formula	symmetry	case	method	remark	result
Hf$_2$NiAl$_3$	P6$_3$/mmc, no. 194	-	TASK	-	density of states within about 0.4 eV of the Fermi level 0.689 states/eV per atom
SnZnCrSe$_4$	Imma, no. 74	-	r2SCAN	-	density of states within about 0.4 eV of the Fermi level 0.334 states/eV per atom; spin polarisation near the Fermi level 29.80 %; largest spin moment on one atom 3.186 μB
CuSn2	Fm-3m	Pb substituting for Sn, 1 in 16	optB88-vdW	doubtful	density of states within about 0.4 eV of the Fermi level 0.467 states/eV per atom
MgLaSn	P-62m, no. 189	-	HSE12s	-	density of states within about 0.4 eV of the Fermi level 0.697 states/eV per atom
La$_2$PdCuGe$_2$	P-6m2, no. 187	-	MVS	-	density of states within about 0.4 eV of the Fermi level 0.453 states/eV per atom
Ir$_2$ZnAl	P4/mmm, no. 123	$\mathrm{V_{Ir}}^{0}$, 32-atom cell	TM	-	density of states within about 0.4 eV of the Fermi level 0.346 states/eV per atom
CaMg$_6$In$_4$	P-6m2, no. 187	$\mathrm{Zn_{In}}$ (6-fold site), 1 in 12	HSE06	-	density of states within about 0.4 eV of the Fermi level 0.296 states/eV per atom
BaSr$_2$Ga$_2$Al$_3$	P6$_3$/mmc, no. 194	-	HSE06	-	density of states within about 0.4 eV of the Fermi level 0.317 states/eV per atom